Simulation summary

the dissociation of adsorbed HCHO into adsorbed CH2 and O on C2H5-precovered Ru(0001) (5.9 C2H5 per nm²) (1.02 nm² cell) was studied in r²SCAN+rVV10//rev-vdW-DF2 (remark: the same calculation in rev-vdW-DF2 missed its lab check on clean surfaces' barriers), where its activation energy from the adsorbed reactant equals 0.94 eV and its ΔΔE_TS (covered − clean, each vs. gas phase) equals 0.73 eV.

the dissociation of adsorbed IrH(CO)4 into adsorbed Ir(CO)4 and H on CO-precovered Ir(111) (5.8 CO per nm²) (1.03 nm² cell) was studied in optB88-vdW//rev-vdW-DF2 (remark: the same calculation in rev-vdW-DF2 missed its lab check on clean surfaces' barriers; the layer rearranges into a higher form than its reference, and a lower one may exist; an adsorbed state may be short-lived; it may split as it lands; only an estimate, as no saddle converged), where its activation energy from the adsorbed reactant equals 0.19 eV.

Within RPBE//rev-vdW-DF2, the surface reaction CH3OH* → CH3O* + H* over Rh(111) in the presence of 1.3 adsorbed acac groups per nm² (1.57 nm² cell, acac: acetylacetonate) is found to have an activation energy from the adsorbed reactant of 0.98 eV and a reverse reaction barrier with respect to separately adsorbed products of 0.74 eV.

Within RPBE//rev-vdW-DF2, the reaction MoH2Cp2* → MoH2(cyclo[CCHCHCHCH])(Cp)* + H* on Mo(321) (remark: an adsorbate's ring lies on the surface, and has nearly left its metal; it probably has a faster way to split) is found to have an activation energy from the adsorbed reactant of 0.81 eV.